DFT results

Calculations on monoclinic YSc2GaN4 (space group Cm, #8) (at 16 GPa) with DFT-PBEsol yield an electron effective mass of 0.27 m_e.
With rev-vdW-DF2, we obtain for trigonal TiSn4S8Se2 (space group P3m1, #156) (remark: doubtful: the gap is so narrow that the bands may be inverted) an electron effective mass of 0.45 m_e.
Calculations on trigonal YScGaN3 (space group P3m1, #156) with DFT-PBE yield an electron effective mass of 0.35 m_e.
Calculations on cubic ordered Zn0.5Cd0.5Ga2O4 (space group F-43m, #216) with DFT-r2SCAN yield an electron effective mass of 0.24 m_e.
Calculations on antifluorite Li2Te (space group Fm-3m, #225) with RPBE yield an electron effective mass of 0.37 m_e.
With DFT-PBE, we obtain for K2Na3Ag3Se4 (space group Cm) an electron effective mass of 0.25 m_e.
With PBEsol+D3(BJ), we obtain for tetragonal ordered Zn0.5Hg0.5S (space group P-4m2, #115) an electron effective mass of 0.08 m_e.
Calculations on Ge3Si3N8 (space group C2) (-0.5% uniaxial strain along [100]) with GLLB-SC yield an electron effective mass of 0.34 m_e.
With LAK, we obtain for Y2HfZrO7 (space group Cm) (on the lattice of Y2HfGeO7) an electron effective mass of 0.51 m_e.
Calculations on orthorhombic Ba2SrTi3O9 (space group Cmmm, #65) (+2.4% uniaxial strain along [100], other dimensions held) with DFT-r2SCAN yield an electron effective mass of 0.64 m_e.
With DFT-r2SCAN, we obtain for GeSiS4 (space group I-4) an electron effective mass of 0.93 m_e.
Calculations on tetragonal MgCl2 (space group P42/mnm, #136) (-2% biaxial strain in the (001) plane) with PBEsol+D3 yield an electron effective mass of 0.36 m_e.
With DFT-PBE, we obtain for CdTe (-2.4% uniaxial strain along [110]) an electron effective mass of 0.06 m_e. In experiments on unstrained CdTe (F-43m), the electron mass is 0.11 m_e (298 K).
With GLLB-SC, we obtain for tetragonal Na5AuO2S (space group P4/mmm, #123) an electron effective mass of 0.62 m_e.
With DFT-PBEsol, we obtain for scheelite-type SrWO4 (+3.6% uniaxial strain along [001], other dimensions held) an electron effective mass of 2.71 m_e.
With DFT (LDA), we obtain for LiSbO2 (space group P3m1) (at 4 GPa) (remark: doubtful: the gap is so narrow that the bands may be inverted) an electron effective mass of 0.73 m_e.
With DFT (LDA), we obtain for monoclinic ordered YAl0.5In0.5N2 (space group Cm, #8) an electron effective mass of 0.36 m_e.
With WC, we obtain for monoclinic ordered In0.25Ga0.25Al0.5As0.25P0.5Sb0.25 (space group Pm, #6) (+2.25% shear strain between [001] and [010]) (remark: doubtful: the gap is so narrow that the bands may be inverted) an electron effective mass of 0.12 m_e.
Calculations on K2BiNbO6 (space group Fm-3m) with DFT-PBE yield an electron effective mass of 0.25 m_e.
Calculations on orthorhombic ordered Hg0.4Zn0.6S0.8Se0.2 (space group Imm2, #44) with DFT-PBEsol yield an electron effective mass of 0.07 m_e.
Calculations on monoclinic ordered Cd0.25Mg0.75S0.875Se0.125 (space group Cm, #8) with DFT-PBEsol yield an electron effective mass of 0.22 m_e.
Calculations on monoclinic ordered HfSn0.5Ge0.5O4 (space group P2, #3) with revTPSS yield an electron effective mass of 0.48 m_e.
Calculations on tetragonal CSiO4 (space group I41md, #109) (+2.4% uniaxial strain along [110], other dimensions held) with DFT-PBEsol yield an electron effective mass of 0.46 m_e.
Calculations on monoclinic YLuTa2O8 (space group C2, #5) (+2.4% biaxial strain in the (001) plane, other dimensions held) with mBJ yield an electron effective mass of 1.87 m_e.
With DFT-PBEsol, we obtain for monoclinic Sn2HfGeSi2N8 (space group Pm, #6) an electron effective mass of 0.32 m_e.
Calculations on orthorhombic Pb3HfSn2O9 (space group Cmmm, #65) with DFT-PBEsol (remark: doubtful) yield an electron effective mass of 0.30 m_e.
Calculations on a nanosheet of ordered WSe1.5S0.5 (+4.8% biaxial strain in its plane) with DFT-PBEsol yield an electron effective mass of 0.29 m_e.
With rev-vdW-DF2, we obtain for trigonal ordered KSnP0.5Sb0.5 (space group P3m1, #156) an electron effective mass of 0.52 m_e.
With GLLB-SC, we obtain for HfSnTe2Se2 (space group C2) (+1.5% uniaxial strain along [100]) an electron effective mass of 0.53 m_e.
With DFT-r2SCAN, we obtain for monoclinic Ge2ZnO3 (space group C2/m, #12) (remark: doubtful) an electron effective mass of 0.66 m_e.
Calculations on a sheet of SnPtS4 (+3% uniaxial strain along a shortest lattice vector, other dimensions held) with DFT-PBEsol yield an electron effective mass of 0.53 m_e.
With DFT-r2SCAN, we obtain for tetragonal HfSiO4 (space group I-4m2, #119) an electron effective mass of 1.51 m_e.